Si (space group Fd-3m), C on an interstitial site at the Shockley partial with a 90° angle between Burgers vector and dislocation line, Burgers vector 1/6⟨112⟩, line along ⟨110⟩, glide plane (111), core structure: glide set, with the double-period reconstruction, one defect per 15.4 Å of line by HSE06 on r²SCAN geometries (remark: not checked against measurements) => thermodynamically stable defect charge state at the core, midgap Fermi level 0.00 e, equilibrium charge state q in the bulk for EF = E_VBM + Eg/2 0.00 e, +1/0 charge-state transition energy at the dislocation core, referenced to the bulk valence band edge 0.16 eV, bulk defect level (+1/0) above Ev 0.32 eV, bulk defect level (0/-1) above Ev 1.02 eV